tetragonal RbKGa3 (I4/mmm, No. 139) by DFT-r2SCAN → effective mass of electrons 0.30 mₑ
BaV6O11 (Cmcm) by r2SCAN+U → average Ba Bader charge 1.60 e, average V Bader charge 2.03 e, average O Bader charge -1.25 e
Magnéli phase Ti9O17 by r2SCAN+U → bulk modulus B_0 205 GPa
BaSc(BO3)2 (R-3) by DFT-r2SCAN → magnetization M 0.1 μB per atom